DFT results

Na₂Be₃S₄ (P6̄m2), neutral V_Na (12-fold site), 27-atom supercell by GGA-PBEsol (remark: doubtful: the moment doesn't fit the electron count, so bands are partly filled on this k-mesh) => net spin magnetisation per cell 0.552 Bohr magnetons, maximum atom-resolved spin moment 0.044 Bohr magnetons
triclinic Mn₄Al₁₁, Mo_Mn (site 1 of 2), site fraction 1/8 by LDA => net spin magnetisation per cell 2.975 Bohr magnetons, maximum atom-resolved spin moment 1.249 Bohr magnetons